Compound  Space group  System  Method  Remark  Result  observed
ordered Cd0.75Zn0.25Se0.5Te0.5  Cm, #8  uniaxial strain ∥ [001]: -1%  r2SCAN  -  CBM effective mass 0.09 m_e  -
ordered Sr0.5Ca0.5Cd2Sb2  P-3m1, #164  +1% biaxial strain in (0001), no Poisson relaxation  WC  -  density of states at the Fermi level 0.022 states/eV per atom  -
α-quartz silicon dioxide  P3221, #154  -  LDA  doubtful: it includes the strain energy of another functional's geometry  relative total energy (P1 phase taken as zero) -54.71 meV/atom  -
ScLuAl2O6  P21/c, #14  at 6 gigapascals  r2SCAN  -  lattice constant a 8.045 Å; b-axis lattice constant 5.154 Å; lattice constant c 5.169 Å; calculated density 5.744 g/cm3; nearest-neighbor distance averaged over all atoms 1.836 Å; shortest Al nearest-neighbour distance 1.723 Å  -
Sn2N2S  Immm, #71  -  revPBE  -  Hill-averaged shear modulus GH 50.41 GPa; aggregate Young's modulus Y (VRH) 126.2 GPa; Poisson's ratio (Voigt–Reuss–Hill average) 0.252; longitudinal sound velocity vl (polycrystalline) 5.313 km s⁻¹; S-wave velocity of the polycrystalline material 3.059 km s⁻¹; Debye temperature ΘD from the average sound velocity 383.5 K  -
ordered In0.5Sc0.5N  P3m1, #156  -  LDA  -  bulk modulus K 143 GPa  -
trigonal selenium  -  -  HSE06@PBE  -  calculated electronic band gap 1.01 eV  band gap = 1.74 eV
ZrNbFe4  P-3m1, #164  -  PBE  -  calculated Eg sampled on the k-grid (possibly larger than the full-zone gap, set to 0 when less than 0.1 eV) 0.00 eV  -
Al3P2As  P3m1, #156  -2.4% biaxial strain in (0001), no Poisson relaxation  r2SCAN  -  calculated minimum direct band gap 2.803 eV  -
In2GaAlO6  R3  -0.75% uniaxial strain along [1-100]  HSE06@PBE  -  calculated electronic band gap 3.78 eV  -
ordered Ge0.375Si0.625  Cm, #8  -  HSE06  -  calculated electronic band gap 1.01 eV  -
AuBiNb2O6  Pmm2, #25  (100) plane strained biaxially by -3%  PBEsol  -  volume 12.5 Å^3/atom  -
GeSb2SeTe3  R3m, #160  uniaxially strained by +2.4% along [0001], zero transverse strain  PBEsol  doubtful  mean density of states in a window of roughly ±0.2 eV centred on EF 0.205 states/eV per atom  -
ordered MnSe0.5Te0.5  P3m1, #156  -  LDA  not the ground state  mean Fermi velocity ⟨vF⟩ 1.546 10⁵ m/s; maximum spin magnetic moment on a single atom 4.219 μB  -
TiCl2 (titanium dichloride)  Fm-3m, #225  -  revPBE  doubtful: it includes the strain energy of another functional's geometry  ΔHf -1.08 eV per atom  TiCl2 (P-3m1): formation enthalpy = -515.5 kJ/mol (298.15 K)
MgZnW2O8  P2  -  PBE  -  volume 11.4 Å^3/atom  -